Calculated properties

r²SCAN+SOC predicts that Mo replacing Zr (Mo_Zr) (site 3 of 3) in HfZr5N5 (P-1) (substitution level 1/15) has a density of states within about 0.4 eV of the Fermi level of 0.370 states/eV per atom.
TM gives the Sc3SiSe2(010) surface (C2/c) (11.4 Å thick film) a theoretical band gap of 0.00 eV.
GGA-PBEsol predicts that the V8Al(110) surface (I4/mmm) (12.6 Å thick film) has a density of states within about 0.2 eV of the Fermi level of 1.539 states/eV per atom.
GGA-PBEsol gives FeCo5Pd (R3m) a lattice constant a of 2.528 Å, a lattice constant c of 42.74 Å, a density of 9.625 g/cm³, a mean distance to the nearest neighbour of 2.451 Å and a shortest distance between two atoms of 2.419 Å.
HSE predicts that the Cu7Al3(110) surface (C2/m) (14.3 Å thick film) (remark: doubtful: the cells may differ in a second way, such as a distortion that only some of them made, so their differences needn't come from the stated change) has a work function of 4.54 eV.
HSE gives a neutral Ge-on-Si antisite defect (Ge_Si) (site 1 of 3) in GeSi3C (R-3m) (40-atom host supercell, chemical potentials taken from the elemental phases) (remark: doubtful: it includes the strain energy of another functional's geometry) a defect formation energy of 0.18 eV.
MACE-MPA-0 (machine-learned potential) predicts that AgAlSiTe2Se2 (C2) has a transverse speed of sound in a polycrystal of 1.827 km/s and an elastic Debye temperature of 198.1 K.
r²SCAN predicts that a neutral H interstitial in Sr2Rh3CuGa4 (P-4m2) (30-atom cell) has a largest shift of a host atom of 0.103 Å.
r²SCAN gives Hg replacing In (Hg_In) in ScInMnSe3 (Cmcm) (substitution level 1/6) (remark: not the ground state) a substitution energy of 0.35 eV.
GW (G0W0@r²SCAN) predicts that As replacing Se (As_Se) (site 3 of 3) in ordered SiS0.5Se1.5 (Cm) (substitution level 1/18) has a theoretical widest gap near the Fermi level of 2.121 eV and a theoretical gap between filled and empty levels of 2.121 eV.
GGA-PBEsol predicts that Bi replacing Te (Bi_Te) in ordered ZnS0.75Te0.25 (Amm2) (substitution level 1/4) (remark: doubtful) has a substitution energy of 2.03 eV.
r²SCAN predicts that ordered K0.5Na1.5O (Imma) has an energy of formation of -1.26 eV/atom.